Computed values

* Rb2KWCl8 (space group P-1): r2SCAN+U+rVV10 unsigned quadrupole coupling constant (QCC) of K 6.46 MHz, position of the highest-frequency peak in the potassium NQR spectrum 3.35 MHz, zz component of the W electric-field-gradient tensor in its principal axis system 22.2 ×10²¹ V/m², tungsten electric field gradient (EFG) asymmetry parameter 0.22
* Sc3CuAl3Sn2 (space group P-62m): DFT-r2SCAN unsigned quadrupole coupling constant (QCC) of Cu 9.50 MHz, position of the highest-frequency peak in the copper NQR spectrum 4.75 MHz, zz component of the Al electric-field-gradient tensor in its principal axis system 1.15 ×10²¹ V/m², aluminum electric field gradient (EFG) asymmetry parameter 0.78, unsigned quadrupole coupling constant (QCC) of Al 4.08 MHz, position of the highest-frequency peak in the aluminum NQR spectrum 1.12 MHz
* BiNbO4 (space group C2): DFT-r2SCAN unsigned quadrupole coupling constant (QCC) of Nb 114 MHz, position of the highest-frequency peak in the niobium NQR spectrum 18.8 MHz
* ZrTi6Mo2 (space group P-3m1): DFT-r2SCAN unsigned quadrupole coupling constant (QCC) of Mo 5.82 MHz, position of the highest-frequency peak in the molybdenum NQR spectrum 1.75 MHz
* MnCuAl2 (space group P4/mmm): DFT-r2SCAN unsigned quadrupole coupling constant (QCC) of Cu 16.8 MHz, position of the highest-frequency peak in the copper NQR spectrum 8.40 MHz, zz component of the Al electric-field-gradient tensor in its principal axis system 1.30 ×10²¹ V/m², aluminum electric field gradient (EFG) asymmetry parameter 0.42, unsigned quadrupole coupling constant (QCC) of Al 4.61 MHz, position of the highest-frequency peak in the aluminum NQR spectrum 1.34 MHz
* Ba4N2ICl (space group R-3m): r2SCAN+rVV10 unsigned quadrupole coupling constant (QCC) of I 244 MHz, position of the highest-frequency peak in the iodine NQR spectrum 73.3 MHz, zz component of the Cl electric-field-gradient tensor in its principal axis system 0.89 ×10²¹ V/m², chlorine electric field gradient (EFG) asymmetry parameter 0.00, unsigned quadrupole coupling constant (QCC) of Cl 1.75 MHz, position of the highest-frequency peak in the chlorine NQR spectrum 0.874 MHz
* Ti6PdPt (space group Pm-3): DFT-r2SCAN unsigned quadrupole coupling constant (QCC) of Pd 8.37 MHz, position of the highest-frequency peak in the palladium NQR spectrum 2.44 MHz
* CaBiInCl6 (space group P-31c): r2SCAN+rVV10 unsigned quadrupole coupling constant (QCC) of Bi 25.9 MHz, position of the highest-frequency peak in the bismuth NQR spectrum 4.32 MHz, zz component of the In electric-field-gradient tensor in its principal axis system 0.38 ×10²¹ V/m², indium electric field gradient (EFG) asymmetry parameter 0.00, unsigned quadrupole coupling constant (QCC) of In 7.09 MHz, position of the highest-frequency peak in the indium NQR spectrum 1.18 MHz
* Zr3Ru2IrGa3 (space group P-62m): DFT-r2SCAN unsigned quadrupole coupling constant (QCC) of Ru 118 MHz, position of the highest-frequency peak in the ruthenium NQR spectrum 35.5 MHz, zz component of the Ga electric-field-gradient tensor in its principal axis system 3.44 ×10²¹ V/m², gallium electric field gradient (EFG) asymmetry parameter 0.38, unsigned quadrupole coupling constant (QCC) of Ga 14.2 MHz, position of the highest-frequency peak in the gallium NQR spectrum 7.28 MHz
* Mg3Pd3Ga (space group R-3m): DFT-r2SCAN unsigned quadrupole coupling constant (QCC) of Pd 130 MHz, position of the highest-frequency peak in the palladium NQR spectrum 38.8 MHz, zz component of the Ga electric-field-gradient tensor in its principal axis system 6.45 ×10²¹ V/m², gallium electric field gradient (EFG) asymmetry parameter 0.00, unsigned quadrupole coupling constant (QCC) of Ga 26.7 MHz, position of the highest-frequency peak in the gallium NQR spectrum 13.3 MHz
* CuMnTeO6 (space group Pc): r2SCAN+U unsigned quadrupole coupling constant (QCC) of Mn 14.4 MHz, position of the highest-frequency peak in the manganese NQR spectrum 4.26 MHz, zz component of the Te electric-field-gradient tensor in its principal axis system -2.77 ×10²¹ V/m², tellurium electric field gradient (EFG) asymmetry parameter 0.89
* Ba4Sb3 (space group I-43d): r2SCAN+rVV10 unsigned quadrupole coupling constant (QCC) of Sb 28.5 MHz, position of the highest-frequency peak in the antimony NQR spectrum 8.55 MHz